With PBEsol, we obtain for intermetallic HfCuSn [P4/nmm] a compression modulus of 129 GPa.

Calculations on calcium tantalum oxide (CaTaO₃) [P4/mbm] with MACE-MPA-0 (machine-learned potential) yield a compression modulus of 188 GPa.

With optB86b-vdW, we obtain for CsKP₂O₄ [C2] (remark: doubtful: it includes the strain energy of another functional's geometry) a formation energy per atom of -1.84 eV/atom.

With HSE06, we obtain for KNaTiWN4 [I-4] a max. Γ phonon freq. (computed cell) of 1048 cm-1 and a mixing energy relative to K₂TiWN₄ and Na₂TiWN₄ in the I4̄ structure of 22.51 meV per atom.

With r2SCAN, we obtain for silver beryllium arsenide (AgBeAs) [P6₃/mmc] a formation energy per atom of 0.04 eV/atom.

Calculations on TaNiIr2 [I-4m2] with rev-vdW-DF2 yield an atomic volume of 14.2 Å3/atom.

Calculations on intermetallic BaScPdCd [R3m] with HSE06 yield an atomic volume of 29.9 Å3/atom.

Calculations on Nb4S3Se5 [P3m1] with r2SCAN+rVV10 yield a density of states within about 0.4 eV of the Fermi energy of 0.703 states/eV per atom.